1. BaSrScSbO6 (space group F-43m): DFT-LDA (remark: doubtful: the cell and its end members may not have kept one structure) energy of mixing from Ba2ScSbO6 and Sr2ScSbO6 in the Fm-3m structure 4.034 meV/atom